O6ReSb (R-3, rhombohedral)
functional: r2SCAN
magnetic moment: 0.00 μB per atom

TiAuGa (F-43m)
functional: HSE06
calculated smallest valence-to-conduction band separation at the same k-point: 1.37 eV